When NaBr (Fm-3m) is measured, the band gap is 7.5 eV (NaCl structure).
Task: estimate the rSCAN result for rock-salt NaBr.
Answer: calculated smallest valence-to-conduction band gap at the same k-point 4.915 eV

Q: What does GGA-PBE give for ordered Hf0.6Zr0.4N (R-3m, rhombohedral) (ε_biax = -2% in the (0001) plane)?
A: The calculated band-gap energy is 0.00 eV.

Task: estimate the PBE+U result for RbK3Cr2F12 (P-4m2, tetragonal).
Answer: volume per atom 17.0 Å^3/atom

Q: What does GGA-PBE give for NaLaHf2O6 (P4/mmm, tetragonal)?
A: The calculated band-gap energy is 3.50 eV.